Computed values

- tetragonal (P42/nmc) ZrO$_2$:Yb with Yb at a cation-site fraction of 12.5% and compensating V_O at an O-site fraction of 3.12%, zero stress, one Zr$_{28}$Yb$_4$O$_{62}$ special quasirandom structure (SQS): r2SCAN+rVV10 ECN of Yb 7.7, average bond distance of Yb to its bonded neighbors 2.301 Å, ECN of Zr 6.8, average bond distance of Zr to its bonded neighbors 2.157 Å, ECN of O 3.5, average bond distance of O to its bonded neighbors 2.172 Å
- tetragonal (P42/nmc) Hf$_{0.5}$Zr$_{0.5}$O$_2$:Yb with Yb at a cation-site fraction of 18.8% and compensating V_O at an O-site fraction of 4.69%, zero stress, one Hf$_{13}$Zr$_{13}$Yb$_6$O$_{61}$ special quasirandom structure (SQS): r2SCAN+rVV10 (remark: nearer to cubic than to tetragonal) ECN of Yb 7.5, average bond distance of Yb to its bonded neighbors 2.289 Å, ECN of Hf 6.7, average bond distance of Hf to its bonded neighbors 2.138 Å, ECN of Zr 6.9, average bond distance of Zr to its bonded neighbors 2.160 Å
- polar orthorhombic (Pca21) HfO2 with Yb on 6.25% of the cation sites and compensating vacancies on 1.56% of the O sites, stress-free, one quasi-random Hf30Yb2O63 cell: r2SCAN+rVV10 ECN of Yb 6.3, average bond distance of Yb to its bonded neighbors 2.226 Å, ECN of Hf 6.7, average bond distance of Hf to its bonded neighbors 2.129 Å, ECN of O 3.4, average bond distance of O to its bonded neighbors 2.132 Å